Task: estimate the rev-vdW-DF2 result for cyclo[C(CH₂CH₃)(SiI₂)CHCHCHCH]* to cyclo[C(CH₂CH₃)(SiI)CHCHCHCH]* + I* over Ru/Si-terminated CsCl-type RuSi(110).
Answer: dTS(Si-I), breaking bond 3.05 angstrom, magnitude of the imaginary frequency at the transition state in the rigid-slab approximation 26 1/cm, q_ads(TS), net Bader charge -0.27 e and ZPVE correction to the forward barrier height -0.01 eV

Task: estimate the PBEsol ΔSCF on r2SCAN geometries result for a substitutional Rh impurity at the Si site in beta-Si₃N₄ in P6₃/m (charge +1, atom: Si with 4 N at 1.71 to 1.75 Å, 2.9 Å from the defect) (remark: such values missed their lab check; the frozen core may make Si's shifts 10 to 20% too large).
Answer: change in silicon 2p binding energy from its perfect-crystal value 0.62 eV

Q: What does rev-vdW-DF2 on r2SCAN+rVV10 geometries give for the reaction Si-CH3 + H2 → Si-H + CH4 of one molecule with one Si-CH3 bond in organosilicate glass (SiCOH) with one methyl group to three Si (modelled as Si30C10O55H30) (at one 1.84 Å bond picked for a low transition state, with the attacked Si bonded to 3 O and 1 C, and the leaving C to 3 H and 1 Si at angles of 109°, 110° and 115° to the bond) (remark: not checked against measurements; the glass is a bond-switching model)?
A: The insertion energy of the intact molecule from the gas phase to a site beside the bond in the empty glass is -0.09 eV.

Q: What does rev-vdW-DF2 give for subsurface interstitial C under the Rh(100) surface (1.7 C atoms/nm², most stable site 2.15 to 4.3 Å deep)?
A: The Δr_max (host atoms) is 0.17 angstrom and the strain energy in the host matrix is 0.59 eV.

Task: estimate the PBEsol result for the band of the bend of SiH bonded to two Si and Sn (the lower in wavenumber of 2 such; one mode per cell) at the reacting site after the step SiH4(g) → SiH3* + H* (at the two atoms of one dimer (bare Si and bare Sn)) on clean Si(001)-(2×1) surface (computational cell 2.4 nm² in area) (remark: not checked against measurements; the product may have lower forms; rough, from few k-points).
Answer: IIR per cell (in-plane, x + y) 130 km/mol

Q: What does rev-vdW-DF2 give for the reaction HCHO* → CH2* + O* on Si-terminated CoSi2(111) (remark: not checked against measurements)?
A: The ΔrE for separately adsorbed species is -0.45 eV.

Q: What does transition-state theory on ωB97M-V//r2SCAN+rVV10 give for the reaction O-H* + HfCp(OMe)3 → O-Hf(C5H5)(OMe)2* + MeOH (HfCp(OMe)3 = (cyclopentadienyl)trimethoxohafnium) on a-Ta₂O₅ (4.7 OH/nm²) (1.27 nm² supercell, gas pressure 10 Pa) (remark: not checked against measurements; one patch of a glass that a learned potential made; the slab has a lower form; with estimated vibrations)?
A: The Arrhenius activation energy for product desorption into the gas phase at 250 °C is 1.05 eV and the log10 of the rate coefficient for desorption of the gaseous product in s⁻¹ at 250 °C is 9.5.

Q: What does r2SCAN+rVV10 give for tetramethylethylenediamine adsorbed on α-cristobalite SiO2(101) with 4.9 single silanols per nm² (coverage 0.61 per nm², intact) (remark: this method missed its lab check)?
A: The electronic adsorption energy ΔE_ads, exothermic negative is -1.41 eV.

Q: What does B2GP-PLYP-D3(BJ)//ωB97X-D3(BJ) give for ion-pair production in the gas phase (e + RhCl(NH₂) → Rh(NH₂)⁺ + Cl⁻ + e) (remark: not checked against measurements; a ground state's spin is unsure)?
A: The Eth (thermochemical, 0 K) is 7.42 eV.

Q: What does r²SCAN give for an O atom (bonded to 1 Ga and 2 Zn; 3.13 Å from the defect) at interstitial H (charge -1; as a hydroxyl; nearest metals Zn at 2.5 Å, Zn at 2.5 Å, Zn at 2.7 Å, Zn at 3.2 Å and Zn at 3.6 Å) in amorphous InGaZnO₄ with a low mass density of 5.53 g cm⁻³ (remark: not checked against measurements; a learned potential made the glass; it may ionize in a larger cell; metals trap two of the electrons, and in HSE06 such forms are almost never as stable as charge +1; includes a lasting rearrangement of the glass; without the cell's charged background, about 0.2 eV higher per unit of positive charge; with the core hole its sign may differ)?
A: The initial-state O 1s binding energy relative to the average for oxygen in the defect-free film is -0.53 eV and the change in the atom's initial-state O 1s binding energy on introducing the defect is -0.07 eV.

Task: estimate the HSE06 ΔSCF on r2SCAN geometries result for Be on Zr's site in monoclinic ZrO2 in P21/c (charge -2, atom: O with 1 Be at 1.53 Å and 2 Zr at 2.07 to 2.13 Å, 1.5 Å from the defect) (remark: such values missed their lab check).
Answer: O 1s XPS chemical shift vs. the equivalent site in the defect-free crystal -0.19 eV and O 1s core-level binding energy shift relative to the average over O sites in the perfect crystal -0.44 eV

Q: What does ωB97M-V//ωB97X-D3(BJ) give for gaseous CuCp2 (name: bis(cyclopentadienyl)copper) (remark: not checked against measurements; spin-contaminated)?
A: The vertical ionisation energy (VIE) is 7.17 eV.